DFT results

r²SCAN predicts that Pd₁₆B₃(001) (C2/c) (remark: on the Pd8B side of (001), C next to Pd, O to B and Pd) has an E_ads(dissociated CO₂, adjacent fragments, r2SCAN) of -1.00 eV.
r²SCAN gives KPtSn(101) (Pnma) (remark: on (101), C next to Pt, O to K, Pt and Sn) an E_ads(dissociated CO₂, adjacent fragments, r2SCAN) of -0.32 eV.